Sr₆Rh₂Ag(112̄0) (space group No. 162), 3.7 Å thick film by DFT-PBEsol => surface energy 0.64 J/m2
Co7Ge (space group Pmm2), neutral Co-on-Ge antisite, 32-atom cell by DFT-PBEsol => N(E) within ~0.4 eV of EF 1.059 states/eV per atom, spin polarization near EF -50.14 %, total magnetic moment per cell 42.27 Bohr magnetons, largest local spin magnetic moment μ_spin 1.624 Bohr magnetons
Sr2La2O5 (space group Cmce), Hf substituting for La, 1 in 8 by DFT-r2SCAN => total magnetic moment per cell 1 Bohr magnetons, largest local spin magnetic moment μ_spin 0.131 Bohr magnetons
Zr₆FeBi₂ (space group No. 157), Zr_Bi⁰ defect, 27-atom simulation cell by r2SCAN+SOC => N(E) within ~0.4 eV of EF 0.972 states/eV per atom
ScCu2InO4 (space group R-3m), neutral O interstitial, 32-atom cell, from the pure elements by MACE-MPA-0 (machine-learned potential) => ΔEf -0.44 eV
SrGaSi (space group No. 109), V_Ga⁰ defect, 30-atom simulation cell by DFT-HSE06 => N(E) within ~0.4 eV of EF 0.329 states/eV per atom
La₂BiSbO₄Te₂ (space group No. 38) by DFT-PBEsol => bulk elastic modulus 73 GPa
ordered ScIn₀.₅Ga₀.₅O₃ (space group No. 148) by DFT-PBEsol => me* 0.45 mₑ
CuNiZn2Si (space group P2/m) by DFT-HSE06 (remark: doubtful) => N(E) within ~0.4 eV of EF 0.195 states/eV per atom
BaNi₄Au₈ (space group No. 139), Niᵢ⁰ defect, 26-atom cell, μi = μi(pure element) by DFT-PBEsol (remark: doubtful: it relaxed to a cell whose proportions differ from the given one's by over 8%) => ΔEf 2.35 eV
CaZnGa₃ (space group No. 119) by HSE12 => N(E) within ~0.2 eV of EF 0.162 states/eV per atom
TiCo₃ (space group No. 139) by DFT-PBEsol => magnetic moment 0.73 μB/atom
NaInP (space group C2/m), Ge substituting for P, 1 in 12 by PET-MAD-S 1.6 (machine-learned potential) => energy of substitution 0.98 eV
Sc₂SbBi (space group No. 194) by DFT-PBEsol (remark: doubtful) => N(E) within ~0.4 eV of EF 0.283 states/eV per atom
ordered Mg₀.₇₅Zn₀.₂₅Ga (space group No. 2), V_Zn⁰ defect, 32-atom simulation cell by HSE12s => N(E) within ~0.4 eV of EF 0.312 states/eV per atom
V₄Mo(0001) (space group No. 166), 17.4 Å thick film by r2SCAN+SOC => N(E) within ~0.2 eV of EF 1.472 states/eV per atom
CaScPt2Ga2 (space group P-3m1) by DFT-r2SCAN => formation enthalpy -1.06 eV/atom
FrK2CrO4 (space group I-42m), (100) surface, 15.9 Å film by DFT-HSE06 (remark: doubtful: it includes the strain energy of another functional's geometry) => surface energy 0.32 J/m2
Ca2MgCu2 (space group P-3m1), neutral Cu vacancy, 30-atom cell by AM05 => N(E) within ~0.4 eV of EF 0.670 states/eV per atom
Mn5ZnGa2 (space group I4/mmm) by DFT-PBEsol (remark: doubtful) => calculated band gap Eg 0.00 eV
BaV2O6 (space group P21/c), (010) surface, 10.6 Å film by DFT-HSE06 => ionisation energy 7.46 eV
Ge6TeSe3S2 (space group P1) by rev-vdW-DF2 => V/N 24.1 Å³/atom
Sc₅Si₃ (space group No. 193), In_Si defect, on 1 of 12 sublattice sites by DFT-HSE06 (remark: doubtful: it includes the strain energy of another functional's geometry) => energy of substitution 1.34 eV
HfTi₂Sb (space group No. 63) by r2SCAN+SOC (remark: doubtful: it includes the strain energy of another functional's geometry) => formation enthalpy -0.46 eV/atom